{"compound": "ScRh3B2", "space_group": "C2/c", "method": "r2SCAN meta-GGA", "ω_max(Γ) without LO-TO splitting [1/cm]": 691, "frequency of the lowest-lying optical mode [1/cm]": 42, "ν(Sc) for oscillation in unison with its own images [1/cm]": 161}